Relaxed structures from a DFT study of interstitial W at the 90° Shockley partial in Si (Fd-3m)

They can include metastable forms and reference structures, such as a clean host or a free molecule. Learned potentials proposed many of the starting structures, and made any amorphous part.

The defect in the dipole's cell (Si576W, charge +1, net moment 1 μB), relaxed in r2SCAN:
577
Lattice="18.8433 -18.9121 -0.0004 21.0148 18.9121 -0.0003 0 0 15.3992" pbc="T T T"
Si 16.462 -12.984 0.039
Si 23.084 -12.992 0.045
Si 18.676 -12.2 0.036
Si 25.257 -12.16 0.04
Si 11.929 -9.851 0.026
Si 7.475 -6.656 0.047
Si 9.705 -5.788 0.044
Si 31.837 -2.83 0.013
Si 30.744 3.357 0.037
Si 30.724 5.783 0.03
Si 32.954 6.661 0.038
Si 26.254 9.062 0.003
Si 28.495 9.857 0.029
Si 15.175 12.169 0.023
Si 21.756 12.213 0.031
Si 17.348 13.004 0.029
Si 23.971 13 0.043
Si 21.012 -16.151 0.093
Si 16.568 -15.343 0.074
Si 9.695 -3.372 0.066
Si 5.071 -2.748 0.102
Si 35.372 2.769 0.078
Si 8.647 2.898 0.129
Si 4.344 3.568 0.098
Si 17.255 15.356 0.07
Si 23.876 15.359 0.082
Si 19.431 16.164 0.081
Si 31.639 -0.442 0.155
Si 37.98 -0.387 0.16
Si 2.492 0.405 0.178
Si 35.734 0.416 0.192
Si 4.746 -0.392 0.253
Si 9.092 0.62 0.529
Si 11.359 0.63 1.427
Si 15.734 -0.396 1.698
Si 26.369 -3.643 1.835
Si 13.144 -3.474 1.826
Si 19.88 -3.547 1.843
Si 15.442 -2.742 1.826
Si 22.111 -2.742 1.843
Si 22.335 -0.388 1.802
Si 17.992 0.396 1.768
Si 24.563 0.431 1.786
Si 18.277 2.744 1.825
Si 11.775 2.911 1.787
Si 13.989 3.597 1.808
Si 20.511 3.552 1.843
Si 14.053 5.936 1.847
Si 21.933 -9.856 1.922
Si 15.292 -9.837 1.926
Si 28.517 -9.799 1.875
Si 17.522 -9.056 1.918
Si 24.127 -9.058 1.918
Si 30.749 -6.8 1.896
Si 17.549 -6.694 1.881
Si 24.128 -6.721 1.884
Si 26.328 -5.967 1.873
Si 32.911 -5.952 1.936
Si 13.082 -5.855 1.879
Si 19.78 -5.905 1.877
Si 28.561 -2.953 1.908
Si 24.937 2.768 1.856
Si 27.232 3.522 1.875
Si 20.627 5.911 1.875
Si 27.326 5.891 1.903
Si 29.597 6.623 1.947
Si 16.258 6.703 1.868
Si 22.858 6.705 1.888
Si 9.685 6.797 1.865
Si 16.283 9.047 1.903
Si 22.897 9.067 1.919
Si 11.905 9.795 1.871
Si 18.478 9.855 1.914
Si 25.129 9.85 1.932
Si 18.445 12.209 1.949
Si 17.7 -16.142 2.008
Si 19.896 -15.351 2.01
Si 13.095 -13.012 1.969
Si 19.785 -12.997 1.967
Si 15.322 -12.207 1.959
Si 21.981 -12.207 1.964
Si 10.814 -9.027 1.953
Si 10.825 -6.622 1.957
Si 6.32 -5.887 1.977
Si 32.834 -3.609 1.981
Si 6.249 -3.515 2.014
Si 34.984 -2.749 1.993
Si 8.468 -2.649 2.026
Si 31.966 2.677 1.999
Si 5.441 2.768 2.033
Si 34.191 3.531 1.995
Si 7.569 3.66 2.041
Si 7.507 5.991 1.972
Si 29.611 9.031 1.952
Si 25.108 12.22 1.963
Si 20.643 13.004 1.961
Si 20.542 15.359 1.999
Si 22.739 16.152 2.013
Si 28.948 -0.64 2.066
Si 1.425 -0.399 2.097
Si 34.64 -0.401 2.13
Si 39.036 0.412 2.084
Si 32.351 0.331 2.23
Si 5.814 0.421 2.201
Si 8.092 -0.311 2.388
Si 12.372 -0.304 3.422
Si 14.663 0.406 3.6
Si 12.023 -2.646 3.742
Si 19.049 -0.4 3.711
Si 25.566 -0.408 3.705
Si 21.291 0.414 3.736
Si 27.761 0.423 3.718
Si 14.993 2.75 3.725
Si 10.774 3.759 3.737
Si 18.632 -9.845 3.849
Si 25.217 -9.834 3.847
Si 20.845 -9.055 3.843
Si 27.414 -9.064 3.805
Si 14.165 -9.05 3.847
Si 14.191 -6.669 3.809
Si 20.865 -6.698 3.809
Si 27.408 -6.748 3.796
Si 29.633 -6.097 3.808
Si 16.444 -5.904 3.801
Si 23.077 -5.9 3.806
Si 29.655 -3.804 3.778
Si 16.54 -3.541 3.759
Si 23.166 -3.545 3.774
Si 18.799 -2.753 3.765
Si 25.385 -2.766 3.761
Si 28.354 2.724 3.8
Si 21.588 2.763 3.771
Si 17.215 3.538 3.753
Si 23.846 3.562 3.787
Si 17.323 5.894 3.788
Si 23.961 5.922 3.814
Si 10.78 6.064 3.779
Si 12.999 6.738 3.777
Si 19.536 6.7 3.803
Si 26.215 6.692 3.833
Si 13.004 9.058 3.801
Si 19.572 9.058 3.834
Si 15.195 9.846 3.824
Si 21.786 9.851 3.848
Si 21.012 -16.153 3.942
Si 16.56 -15.348 3.924
Si 16.456 -12.989 3.889
Si 23.082 -12.996 3.895
Si 18.671 -12.204 3.886
Si 25.254 -12.165 3.891
Si 11.926 -9.85 3.877
Si 7.476 -6.657 3.896
Si 9.706 -5.788 3.893
Si 9.696 -3.372 3.915
Si 31.757 -2.877 3.928
Si 35.363 2.759 3.93
Si 30.722 3.38 3.9
Si 4.344 3.565 3.948
Si 30.712 5.798 3.886
Si 32.947 6.662 3.89
Si 26.252 9.068 3.858
Si 28.495 9.856 3.878
Si 15.164 12.185 3.859
Si 21.758 12.211 3.88
Si 17.343 13.005 3.874
Si 23.973 12.998 3.893
Si 17.24 15.357 3.912
Si 23.879 15.357 3.93
Si 19.42 16.162 3.925
Si 5.074 -2.749 3.95
Si 37.953 -0.393 4.004
Si 2.499 0.403 4.024
Si 35.691 0.402 4.047
Si 8.648 2.897 3.979
Si 4.752 -0.393 4.1
Si 31.226 -0.604 4.193
Si 9.096 0.62 4.378
Si 11.36 0.63 5.276
Si 29.01 -0.606 5.363
Si 15.731 -0.395 5.555
Si 17.989 0.397 5.631
Si 11.775 2.912 5.637
Si 28.518 -9.803 5.726
Si 30.741 -6.806 5.735
Si 17.549 -6.695 5.732
Si 24.153 -6.698 5.732
Si 13.081 -5.854 5.729
Si 19.779 -5.905 5.73
Si 26.359 -5.931 5.715
Si 26.418 -3.593 5.685
Si 13.143 -3.473 5.677
Si 19.882 -3.546 5.696
Si 28.635 -2.905 5.656
Si 15.441 -2.741 5.678
Si 22.114 -2.74 5.699
Si 22.347 -0.387 5.666
Si 24.583 0.417 5.656
Si 18.276 2.745 5.679
Si 24.947 2.76 5.706
Si 27.245 3.52 5.735
Si 13.988 3.597 5.659
Si 20.51 3.553 5.7
Si 14.053 5.936 5.699
Si 20.626 5.912 5.727
Si 16.257 6.705 5.713
Si 22.858 6.705 5.744
Si 9.685 6.794 5.716
Si 16.281 9.049 5.742
Si 11.904 9.794 5.728
Si 13.09 -13.018 5.818
Si 19.788 -12.993 5.816
Si 15.318 -12.211 5.808
Si 21.985 -12.2 5.813
Si 15.29 -9.84 5.776
Si 21.942 -9.846 5.772
Si 17.521 -9.057 5.769
Si 10.813 -9.024 5.804
Si 24.138 -9.042 5.767
Si 10.825 -6.62 5.808
Si 32.912 -5.976 5.791
Si 6.321 -5.888 5.827
Si 32.855 -3.641 5.839
Si 34.989 -2.761 5.846
Si 31.952 2.658 5.846
Si 34.18 3.521 5.841
Si 27.326 5.891 5.76
Si 7.508 5.989 5.822
Si 29.594 6.633 5.806
Si 29.609 9.037 5.805
Si 22.897 9.067 5.772
Si 18.478 9.854 5.76
Si 25.128 9.852 5.787
Si 18.445 12.207 5.793
Si 25.109 12.221 5.814
Si 20.643 13.002 5.807
Si 20.542 15.357 5.84
Si 17.703 -16.142 5.853
Si 19.899 -15.348 5.857
Si 6.251 -3.515 5.862
Si 8.47 -2.65 5.875
Si 1.428 -0.401 5.936
Si 39.039 0.412 5.913
Si 5.442 2.767 5.882
Si 7.569 3.659 5.891
Si 22.739 16.15 5.857
Si 34.595 -0.417 5.974
Si 5.82 0.421 6.048
Si 32.285 0.302 6.089
Si 8.095 -0.312 6.236
Si 12.367 -0.304 7.274
Si 28.042 0.318 7.378
Si 25.743 -0.397 7.508
Si 14.657 0.408 7.452
Si 27.421 -6.732 7.64
Si 29.638 -6.051 7.637
Si 29.649 -3.746 7.603
Si 16.541 -3.54 7.61
Si 23.195 -3.532 7.621
Si 18.8 -2.751 7.617
Si 25.419 -2.74 7.605
Si 12.021 -2.646 7.593
Si 19.06 -0.399 7.569
Si 21.309 0.412 7.598
Si 28.397 2.666 7.625
Si 14.991 2.751 7.577
Si 21.597 2.762 7.624
Si 17.212 3.542 7.604
Si 23.858 3.553 7.639
Si 10.772 3.757 7.588
Si 17.32 5.899 7.637
Si 10.779 6.061 7.63
Si 12.998 6.737 7.631
Si 16.46 -12.986 7.736
Si 23.085 -12.992 7.744
Si 18.675 -12.2 7.734
Si 25.257 -12.159 7.74
Si 11.929 -9.847 7.727
Si 18.637 -9.841 7.697
Si 25.223 -9.826 7.695
Si 27.419 -9.051 7.652
Si 14.168 -9.047 7.696
Si 20.851 -9.049 7.692
Si 7.475 -6.654 7.748
Si 14.193 -6.667 7.659
Si 20.878 -6.691 7.657
Si 16.445 -5.902 7.651
Si 23.092 -5.888 7.653
Si 9.704 -5.787 7.745
Si 30.733 3.386 7.746
Si 30.721 5.801 7.737
Si 23.965 5.916 7.667
Si 19.535 6.701 7.654
Si 26.217 6.69 7.688
Si 32.952 6.667 7.739
Si 13.003 9.056 7.653
Si 19.571 9.058 7.683
Si 26.252 9.067 7.711
Si 15.201 9.828 7.672
Si 21.785 9.852 7.698
Si 28.494 9.86 7.731
Si 15.177 12.159 7.701
Si 21.758 12.211 7.728
Si 17.348 12.998 7.721
Si 23.973 12.998 7.743
Si 21.015 -16.151 7.788
Si 16.564 -15.345 7.769
Si 9.694 -3.372 7.766
Si 31.782 -2.89 7.782
Si 5.074 -2.75 7.798
Si 37.968 -0.393 7.83
Si 35.368 2.761 7.772
Si 8.647 2.896 7.829
Si 4.346 3.569 7.796
Si 17.259 15.349 7.756
Si 23.878 15.357 7.777
Si 19.433 16.16 7.769
Si 4.756 -0.393 7.944
Si 2.508 0.406 7.862
Si 35.713 0.405 7.854
Si 31.33 -0.609 8.127
Si 9.091 0.619 8.231
Si 11.355 0.629 9.128
Si 29.099 -0.604 9.214
Si 15.729 -0.395 9.403
Si 26.443 -3.579 9.533
Si 13.142 -3.473 9.527
Si 19.893 -3.54 9.542
Si 28.661 -2.886 9.51
Si 15.44 -2.741 9.527
Si 22.129 -2.734 9.54
Si 22.427 -0.387 9.5
Si 17.986 0.399 9.478
Si 24.704 0.401 9.476
Si 18.276 2.748 9.527
Si 11.773 2.91 9.488
Si 13.986 3.598 9.511
Si 20.511 3.554 9.548
Si 15.296 -9.833 9.625
Si 21.947 -9.842 9.621
Si 28.519 -9.797 9.573
Si 17.527 -9.051 9.617
Si 24.143 -9.035 9.615
Si 30.737 -6.779 9.571
Si 17.556 -6.689 9.58
Si 24.162 -6.691 9.58
Si 32.93 -6.006 9.631
Si 13.081 -5.853 9.579
Si 19.788 -5.899 9.576
Si 26.368 -5.918 9.559
Si 24.977 2.75 9.552
Si 27.278 3.484 9.562
Si 14.051 5.936 9.551
Si 20.626 5.913 9.577
Si 27.341 5.865 9.599
Si 16.257 6.703 9.566
Si 22.858 6.705 9.592
Si 9.685 6.799 9.565
Si 16.283 9.046 9.596
Si 22.896 9.067 9.622
Si 11.9 9.815 9.572
Si 25.128 9.85 9.639
Si 18.479 9.852 9.611
Si 18.449 12.204 9.641
Si 17.709 -16.138 9.698
Si 19.903 -15.345 9.705
Si 13.103 -13.007 9.666
Si 19.792 -12.989 9.664
Si 15.328 -12.202 9.656
Si 21.989 -12.196 9.662
Si 10.814 -9.023 9.653
Si 10.825 -6.62 9.657
Si 6.319 -5.887 9.678
Si 32.897 -3.685 9.663
Si 6.247 -3.515 9.714
Si 35.015 -2.766 9.688
Si 8.466 -2.65 9.726
Si 39.065 0.417 9.738
Si 31.981 2.673 9.688
Si 5.441 2.768 9.732
Si 34.2 3.536 9.688
Si 7.568 3.661 9.741
Si 7.508 5.992 9.671
Si 29.599 6.633 9.653
Si 29.61 9.037 9.655
Si 25.107 12.22 9.667
Si 20.646 13.002 9.656
Si 20.549 15.356 9.688
Si 22.744 16.152 9.705
Si 1.444 -0.398 9.772
Si 34.7 -0.409 9.803
Si 32.446 0.338 9.907
Si 5.811 0.421 9.9
Si 8.088 -0.312 10.089
Si 12.365 -0.305 11.123
Si 28.118 0.317 11.261
Si 14.655 0.406 11.3
Si 25.418 -2.736 11.445
Si 12.02 -2.647 11.443
Si 19.075 -0.399 11.402
Si 25.797 -0.399 11.389
Si 21.332 0.409 11.417
Si 14.991 2.749 11.426
Si 10.772 3.759 11.438
Si 18.64 -9.837 11.547
Si 25.225 -9.822 11.544
Si 14.171 -9.044 11.545
Si 20.854 -9.046 11.541
Si 27.422 -9.043 11.5
Si 14.195 -6.664 11.508
Si 20.88 -6.688 11.505
Si 27.425 -6.721 11.486
Si 29.64 -6.025 11.485
Si 16.448 -5.9 11.499
Si 23.094 -5.886 11.5
Si 29.691 -3.712 11.456
Si 16.545 -3.538 11.457
Si 23.195 -3.529 11.466
Si 18.805 -2.749 11.461
Si 28.42 2.67 11.482
Si 21.603 2.76 11.467
Si 17.212 3.543 11.453
Si 23.865 3.549 11.475
Si 17.32 5.899 11.489
Si 23.969 5.912 11.511
Si 10.778 6.064 11.478
Si 12.995 6.745 11.479
Si 19.534 6.702 11.504
Si 26.226 6.669 11.529
Si 13.001 9.068 11.497
Si 19.57 9.06 11.535
Si 15.203 9.828 11.527
Si 21.785 9.854 11.549
Si 21.012 -16.15 11.64
Si 16.577 -15.337 11.618
Si 16.468 -12.979 11.585
Si 23.085 -12.99 11.593
Si 18.681 -12.195 11.583
Si 25.257 -12.156 11.589
Si 11.933 -9.844 11.576
Si 7.474 -6.657 11.598
Si 9.704 -5.789 11.594
Si 9.693 -3.373 11.616
Si 31.854 -2.926 11.597
Si 35.386 2.769 11.618
Si 30.751 3.393 11.586
Si 4.345 3.569 11.646
Si 30.73 5.805 11.582
Si 32.96 6.672 11.587
Si 26.256 9.053 11.559
Si 28.494 9.856 11.581
Si 15.182 12.158 11.557
Si 21.756 12.214 11.58
Si 17.355 12.995 11.571
Si 23.97 13.002 11.594
Si 17.27 15.344 11.605
Si 23.875 15.361 11.63
Si 19.444 16.16 11.618
Si 5.071 -2.748 11.65
Si 38.033 -0.388 11.666
Si 2.49 0.405 11.72
Si 35.814 0.423 11.673
Si 8.646 2.898 11.678
Si 31.537 -0.629 11.849
Si 4.745 -0.392 11.799
Si 9.089 0.62 12.081
Si 29.417 -0.644 12.937
Si 11.355 0.63 12.978
Si 15.734 -0.396 13.247
Si 28.586 -2.896 13.329
Si 22.402 -0.39 13.339
Si 17.993 0.397 13.314
Si 24.664 0.413 13.302
Si 11.773 2.911 13.337
Si 28.519 -9.795 13.42
Si 30.746 -6.771 13.407
Si 17.555 -6.688 13.429
Si 24.147 -6.703 13.431
Si 13.081 -5.854 13.428
Si 19.786 -5.899 13.424
Si 26.349 -5.934 13.406
Si 26.389 -3.6 13.382
Si 13.143 -3.474 13.375
Si 19.891 -3.541 13.39
Si 15.442 -2.741 13.375
Si 22.127 -2.738 13.388
Si 18.278 2.746 13.373
Si 24.963 2.754 13.401
Si 27.267 3.468 13.411
Si 13.987 3.598 13.358
Si 20.513 3.553 13.39
Si 14.052 5.936 13.396
Si 20.627 5.911 13.424
Si 16.257 6.706 13.419
Si 22.859 6.704 13.436
Si 9.686 6.8 13.414
Si 11.901 9.817 13.424
Si 13.111 -12.998 13.515
Si 19.789 -12.993 13.516
Si 15.334 -12.197 13.506
Si 21.985 -12.2 13.513
Si 15.299 -9.83 13.474
Si 21.941 -9.848 13.472
Si 10.814 -9.026 13.503
Si 17.528 -9.05 13.467
Si 24.136 -9.044 13.464
Si 10.825 -6.622 13.507
Si 32.939 -5.998 13.492
Si 6.319 -5.887 13.528
Si 32.902 -3.675 13.519
Si 35.03 -2.764 13.535
Si 32.003 2.681 13.516
Si 34.213 3.548 13.538
Si 27.343 5.855 13.454
Si 7.508 5.993 13.52
Si 29.601 6.624 13.501
Si 16.282 9.049 13.452
Si 29.611 9.031 13.505
Si 22.897 9.066 13.469
Si 25.128 9.85 13.482
Si 18.478 9.855 13.464
Si 18.446 12.208 13.498
Si 25.107 12.22 13.513
Si 20.643 13.005 13.51
Si 20.543 15.361 13.547
Si 17.704 -16.139 13.554
Si 19.9 -15.347 13.558
Si 6.247 -3.514 13.564
Si 8.466 -2.649 13.576
Si 1.428 -0.397 13.642
Si 34.824 -0.398 13.611
Si 32.632 0.378 13.623
Si 39.041 0.415 13.622
Si 5.44 2.769 13.582
Si 7.568 3.662 13.591
Si 22.739 16.154 13.562
Si 5.809 0.422 13.751
Si 8.087 -0.312 13.938
Si 12.37 -0.304 14.971
Si 14.662 0.406 15.147
Si 19.061 -0.4 15.247
Si 27.392 -6.732 15.341
Si 16.446 -5.903 15.349
Si 29.682 -3.818 15.304
Si 16.542 -3.54 15.306
Si 23.178 -3.54 15.321
Si 18.802 -2.752 15.309
Si 25.395 -2.747 15.31
Si 12.022 -2.646 15.292
W 29.469 -1.389 15.3
Si 25.631 -0.387 15.268
Si 21.311 0.411 15.258
Si 27.865 0.375 15.294
Si 14.993 2.75 15.274
Si 21.595 2.761 15.314
Si 17.214 3.54 15.301
Si 23.854 3.556 15.323
Si 10.772 3.759 15.287
Si 17.322 5.897 15.338
Si 10.779 6.064 15.327
Si 12.998 6.74 15.325
Si 13.004 9.061 15.344
Si 18.635 -9.841 15.397
Si 25.22 -9.826 15.394
Si 20.848 -9.052 15.392
Si 27.42 -9.055 15.35
Si 14.168 -9.049 15.395
Si 14.193 -6.668 15.358
Si 20.87 -6.694 15.356
Si 29.633 -6.119 15.357
Si 23.082 -5.896 15.352
Si 28.383 2.684 15.371
Si 23.965 5.917 15.359
Si 19.536 6.701 15.352
Si 26.22 6.683 15.372
Si 19.571 9.059 15.385
Si 15.201 9.835 15.383
Si 21.785 9.853 15.397
